DFT results

Task: estimate the HSE06 result for titanium tin oxide (Ti2Sn3O10) (Cmm2).
Answer: computed minimum direct band gap 3.59 eV and computed SOC-corrected band gap 3.60 eV

Task: estimate the PBEsol result for B2 CoGa (Pm-3m).
Answer: ΔHf -0.3 eV atom⁻¹
Measurements on it find a formation enthalpy of -71 kJ/mol (B2).

Q: What does ensemble Monte Carlo (on r²SCAN's valleys corrected by HSE06) give for ordered CdTe0.75Se0.25 (Pmm2)?
A: The percentage fall in electron velocity from its maximum on doubling the field is 32 %, the electron vd,max is 1.48 10⁷ cm/s, the field required for 90% of maximum electron velocity is 11 kV/cm, the μe along the field (Monte Carlo) is 1300 cm² V⁻¹ s⁻¹, the field E_peak of maximum electron drift velocity is 15 kV/cm and the average electron energy at 100 kV/cm is 1.163 eV.

Q: What does r²SCAN+rVV10 give for calcium oxide (P6_3/mmc)?
A: The magnetization M is 0.0 μB per atom.

Q: What does HSE06 give for SbO2(OH) (P21/c) (temperature: 300)?
A: The κL along c at 300 K (HSE06, phonon BTE) is 10.72 W/(m K).

Q: What does r²SCAN, Reuss's bound at 300 K give for the La-Ga-Pb compound La2Ga2Pb3 (C2/m)?
A: The Reuss bulk modulus KR at 300 K (r2SCAN) is 46.3 GPa.

Q: What does r2SCAN give for Ca3Nd2Ge4 (P21/c)?
A: The K0 is 54 GPa.

Task: estimate the Boltzmann equation in the hybrid HSE06, with P's mass set to 121.8 result for indium aluminum phosphide (In2AlP3) (I-4m2) (temperature: 300, mass of: P, mass: 121.8).
Answer: coherence fraction κC/κL at 300 K (HSE06 phonon BTE, one element's mass changed) 0.20 %, proportion of heat-carrying phonon scattering due to 4-phonon interactions at 300 K (Peierls-Boltzmann equation, HSE06 hybrid functional, one element assigned a different mass) 10.0 %, κL-weighted median phonon MFP at 300 K (HSE06 BTE, one element's atomic mass modified) 291.8 nm, a-axis lattice thermal conductivity at 300 K (BTE, HSE06, atomic mass of one element modified) 27.48 W/(m K), HSE06 phonon thermal conductivity in the b direction at 300 K from Boltzmann transport theory with one element's mass artificially altered 27.48 W/(m K) and κph parallel to c at 300 K from the Peierls–Boltzmann equation at the HSE06 level, with one element assigned a different mass 18.35 W/(m K)

Q: What does HSE06 give for Hf2AgN (Cmcm)?
A: The computed electronic band gap is 0.0 eV.

Q: What does HSE06 give for tetrasulfur tetranitride (I-42m)?
A: The computed electronic band gap is 2.9 eV.

Q: What does r²SCAN with the gap of HSE06, with independent particles give for strontium scandium niobium oxide (Sr2ScNbO6) (P2_1/c)?
A: The highest principal refractive index n_max (λ → ∞) is 2.06 and the oscillator energy in the single-oscillator model of refractive index dispersion is 8.7 eV.

Q: What does isotropic Eliashberg theory in r²SCAN give for the Ag-Au-Sn compound Ag5Au4Sn (P-1)?
A: The isotropic Eliashberg Tc is 0.0 K.